Calculations on Rh(cod)Cp adsorbed on Rh(111) precovered with 7.6 O per nm² (1.57 nm² cell, cod: 1,5-cyclooctadiene) with rev-vdW-DF2 (remark: the search may have missed a lower arrangement of the layer) yield a shortest bond from adsorbate C to surface Rh of 2.18 Å, a longest Rh-C bond length within the adsorbate of 2.33 Å and a longest C-C bond length within the adsorbate of 1.54 Å. Calculations on CH3CCH adsorbed on Al/Rh-terminated RhAl(110) with rev-vdW-DF2 yield a shortest bond from adsorbate C to surface Rh of 2.12 Å, a shortest bond from adsorbate C to surface Al of 2.23 Å, a C-H bond length within the adsorbate of 1.10 Å and a longest C-C bond length within the adsorbate of 1.51 Å.